| formula | system | theory | remark | result |
|---|---|---|---|---|
| the gas-phase dissociative ionization e⁻ + Nb(SiH3)Cl4 → Nb(SiH3)Cl3 + Cl⁺ + 2 e⁻ | - | PBE0-D3(BJ)//ωB97X-D3(BJ) | not checked against measurements | thermodynamic energy threshold E_thr at 0 K 16.32 eV |
| silicon (100) surface in the 2×1 reconstruction with one fluorine atom at each end of every dimer | etch step (*Si)2(*SiF)SiF + F2(g) → (*Si)(*SiF)SiF2 + *SiF (F2 breaking the Si-Si back bond; doped with As; As in place of a subsurface Si, two bonds from the site), lateral cell size: 1.18 nm² | r2SCAN+rVV10 | a state is metallic, and so sensitive to the k-mesh; for very heavy doping, and the dopant's effect is uncertain by about 0.1 eV | ZPE correction to the reaction energy (separated reactants → product) 0.07 eV |